1. CsZn2BO3Cl2 [R32], N(O), sublattice concentration 1/12: DFT (r2SCAN) a-axis lattice constant 4.993 angstrom, c-axis lattice parameter 28.76 angstrom, d_avg (doped site to nearest atom) 1.453 angstrom, relative change in volume per atom -0.699 %
2. SrRh2Al2 [P4/nmm]: DFT (r2SCAN) a-axis lattice constant 4.350 angstrom, c-axis lattice parameter 10.06 angstrom, ρ_calc 6.063 g/cm³, avg. NN distance rNN 2.640 angstrom, minimum atomic pair distance r_min 2.469 angstrom
3. YCo3O6 [C2/m]: DFT (r2SCAN) a-axis lattice constant 4.880 angstrom, lattice parameter b 8.450 angstrom, c-axis lattice parameter 5.454 angstrom
4. Ti3Ni4 [R-3], Ta substituting for Ni (14-fold site), 1 in 16: DFT (r2SCAN) a-axis lattice constant 11.19 angstrom, c-axis lattice parameter 5.077 angstrom, average of the 14 shortest interatomic distances from the doping site 2.784 angstrom, relative change in volume per atom 2.029 %
5. BaAg2Ge2, (100) surface slab, ~9 Å thick: DFT-PBEsol a-axis lattice constant 4.562 angstrom, lattice parameter b 10.63 angstrom, avg. NN distance rNN 2.720 angstrom, z_max − z_min of the atomic positions 7.064 angstrom
6. Ga2AlAsSb2 [Pm], Mg(Ga) (site 1 of 4), sublattice concentration 1/8: DFT (r2SCAN) a-axis lattice constant 7.357 angstrom, lattice parameter b 4.220 angstrom, c-axis lattice parameter 10.50 angstrom, average of the 4 shortest interatomic distances from the doping site 2.713 angstrom, relative change in volume per atom 1.060 %
7. WVS3Se [Imm2], As(S) (site 2 of 3), sublattice concentration 1/12: r²SCAN+D3(BJ) a-axis lattice constant 3.209 angstrom, lattice parameter b 24.97 angstrom, c-axis lattice parameter 5.525 angstrom, average of the 3 shortest interatomic distances from the doping site 2.544 angstrom, relative change in volume per atom 0.239 %
8. Hf2WIrO8 [Cmm2]: DFT (r2SCAN) a-axis lattice constant 6.785 angstrom, lattice parameter b 6.806 angstrom, c-axis lattice parameter 6.150 angstrom